First-principles data

formula  system  theory  remark  result
vacancy-compensated Mg-doped Pca2₁ Hf₀.₅Zr₀.₅O₂, Mg on 3.12% of cation sites and vacancies on 1.56% of O sites  (001) layer strained biaxially by -3%, random alloy modelled by a single Zr₁₆Hf₁₅MgO₆₃ SQS, no domain walls, long axis as 1 and polarization direction as 3, fluorite taken as the nonpolar reference  r2SCAN+rVV10  not checked against measurements  piezoelectric constant e31 -0.21 C/m²; piezoelectric constant e32 -1.87 C/m²; piezoelectric constant e15 0.08 C/m²; piezoelectric constant e24 0.91 C/m²
polar orthorhombic (Pca21) Hf0.5Zr0.5O2 with Y on 12.5% of the cation sites, Ge on 6.25% of the cation sites and compensating vacancies on 3.12% of the O sites  stress-free, one quasi-random Hf13Zr13Y4Ge2O62 cell, single domain, axis 1 the long one and 3 along the polarization as counted from fluorite  r2SCAN+rVV10  not checked against measurements  piezoelectric constant e31 -0.63 C/m²; piezoelectric constant e32 -0.97 C/m²; piezoelectric constant e15 0.06 C/m²; piezoelectric constant e24 0.72 C/m²
polar orthorhombic (Pca21) ZrO2 with Sb on 12.5% of the cation sites and compensating vacancies on 3.12% of the O sites  stress-free, one quasi-random Zr28Sb4O62 cell, single domain, axis 1 the long one and 3 along the polarization as counted from fluorite  r2SCAN+rVV10  not checked against measurements  piezoelectric constant e31 -2.13 C/m²; piezoelectric constant e32 -2.10 C/m²; piezoelectric constant e15 -0.77 C/m²; piezoelectric constant e24 0.83 C/m²
wurtzite-structure AlN with 41.7% of its cation sites occupied by Sc  (0001) monodomain film, in-plane biaxial strain 0%, a single quasi-random Al₂₈Sc₂₀N₄₈ configuration  DFT (r2SCAN)  not checked against measurements  piezoelectric constant e31 -0.74 C/m²; piezoelectric constant e15 -0.20 C/m²; piezoelectric constant e31,f of a clamped film -2.83 C/m²
vacancy-compensated Y-doped Pca2₁ HfO₂, Y on 6.25% of cation sites and vacancies on 1.56% of O sites  (001) layer strained biaxially by -3%, random alloy modelled by a single Hf₃₀Y₂O₆₃ SQS, no domain walls, long axis as 1 and polarization direction as 3, fluorite taken as the nonpolar reference  r2SCAN+rVV10  not checked against measurements  piezoelectric constant e31 -0.47 C/m²; piezoelectric constant e32 -1.61 C/m²; piezoelectric constant e15 0.08 C/m²; piezoelectric constant e24 0.81 C/m²
Al,Nb-codoped polar orthorhombic Hf₀.₅Zr₀.₅O₂ (Pca2₁) with 12.5% Al and 12.5% Nb on the cation sites  cell and ions relaxed to zero stress, single Hf₁₂Zr₁₂Al₄Nb₄O₆₄ SQS cell, single-domain state, 1 along the long axis, 3 along P measured from the fluorite phase  r2SCAN+rVV10  not checked against measurements  piezoelectric constant e31 -3.47 C/m²; piezoelectric constant e32 -2.13 C/m²; piezoelectric constant e15 -0.61 C/m²; piezoelectric constant e24 0.57 C/m²
vacancy-compensated Yb-doped Pca2₁ ZrO₂, Yb on 18.8% of cation sites and vacancies on 4.69% of O sites  cell and ions relaxed to zero stress, single Zr₂₆Yb₆O₆₁ SQS cell, single-domain state, 1 along the long axis, 3 along P measured from the fluorite phase  DFT (LDA)  not checked against measurements; the polar phase is strongly distorted  piezoelectric constant e31 0.97 C/m²; piezoelectric constant e32 -0.46 C/m²; piezoelectric constant e15 0.31 C/m²; piezoelectric constant e24 0.57 C/m²
Zn and Ti co-doped wurtzite Al₀.₆₇Sc₀.₃₃N (8.33% and 8.33% of cation sites, respectively)  stress-free, Al₂₄Sc₁₆Ti₄Zn₄N₄₈ SQS supercell, one configuration, monodomain  DFT (LDA)  not checked against measurements  piezoelectric constant e31 -0.92 C/m²; piezoelectric constant e15 -0.19 C/m²; piezoelectric constant e31,f of a clamped film -5.93 C/m²